{"formula": "ordered In0.25Ga0.25Al0.5P(11-20) slab", "sg": "P3m1, trigonal", "case": "thickness t = 7.8 Å", "xc": "HSE06@PBE", "calculated smallest direct gap [eV]": 2.549}
{"formula": "InGaP2", "sg": "Pm", "case": "neutral Ga-on-In antisite (site 1 of 3), 24-atom cell, from the pure elements", "xc": "MACE-MPA-0 (machine-learned potential)", "formation energy [eV]": -0.3}
{"formula": "ZnSiO3", "sg": "Imm2", "case": "Al substituting for Zn, 16.7% Al", "xc": "DFT (PBE)", "remark": "doubtful: the moment doesn't fit the electron count, so bands are partly filled on this k-mesh", "net spin moment of the cell [μB]": 0.843, "largest spin moment on one atom [μB]": 0.143}
{"formula": "Al2MgH8", "case": "neutral Al monovacancy in a sheet, simulation box of 44 atoms", "xc": "r2SCAN meta-GGA", "remark": "doubtful", "electron affinity [eV]": 4.1}
{"formula": "ordered Mg0.5Zn0.5O(10-10) slab", "sg": "R-3m, rhombohedral", "case": "thickness t = 3.5 Å", "xc": "r2SCAN meta-GGA", "ionization energy [eV]": 5.6}
{"formula": "ordered Si0.5Sn0.5", "sg": "Cm, monoclinic", "case": "Ge at the Si position (site 5 of 5), 1 of 15 replaced", "xc": "DFT (PBE)", "substitution energy [eV]": -0.2}
{"formula": "hexagonal La2O3", "sg": "P-3m1", "case": "neutral La interstitial, under +2% of biaxial strain in the (0001) plane, 30-atom cell", "xc": "DFT (PBE)", "largest shift of a host atom [Å]": 0.323}
{"formula": "PbFCl-type SrFBr(100) slab", "case": "thickness t = 10.5 Å", "xc": "HSE06@PBE", "calculated band gap [eV]": 5.3}